Calculated properties

At the DFT-PBEsol level, SrTi2ZrO6 [P4/mmm] (at 16 GPa) shows an electronic density of states near the Fermi level (within about 0.2 eV) of 0.453 states/eV per atom and a largest atomic spin magnetic moment of 0.000 Bohr magnetons. According to DFT-PBEsol, PdCu3 [Pm-3m] (on the lattice of PdAu3) has an electronic density of states near the Fermi level (within about 0.2 eV) of 0.418 states/eV per atom and a mean Fermi velocity ⟨vF⟩ of 6.646 10⁵ m/s. According to revPBE, WMoSb2 [P-6m2] has an electronic density of states near the Fermi level (within about 0.2 eV) of 0.520 states/eV per atom and a mean Fermi velocity ⟨vF⟩ of 4.934 10⁵ m/s. At the DFT (r2SCAN) level, SrTi2HfO6 [R32] shows an electronic density of states near the Fermi level (within about 0.2 eV) of 0.300 states/eV per atom, a near-EF spin polarization of 82.96 % and a largest atomic spin magnetic moment of 0.585 Bohr magnetons.